DFT results

When an extra Ru atom in amorphous ZrSiO4 (charge +2, Fermi level at mid-gap, mean over cells' lowest sites) is calculated with r²SCAN+rVV10 on r²SCAN geometries (remark: not checked against measurements; a learned potential made the glass), the incorporation energy with respect to bulk Ru is 2.61 eV and the E<sub>sol</sub> (ref. free Ru atom) is -4.06 eV.

We ran RPBE on r²SCAN geometries on an excess Ti atom in non-crystalline TiB<sub>2</sub> (geometry-optimized from the largest cavities, site average) (remark: not checked against measurements; a learned potential made the glass; the glass settled further at some sites) and found that its incorporation energy with respect to bulk Ti is -1.43 eV.

When Hf on Mo's site in MoN in Pnma is calculated with PBEsol on r²SCAN geometries (remark: not checked against measurements; the perfect host can distort, which makes this less sure), the solution energy of Hf relative to bulk Hf and bulk Mo is -2.02 eV.

We ran optB86b-vdW on r²SCAN geometries on interstitial Sn in hexagonal NbSi<sub>2</sub> in P6<sub>2</sub>22 (remark: not checked against measurements; it pushes an atom of Si off its site) and found that its heat of solution of Sn from bulk tin is 4.39 eV.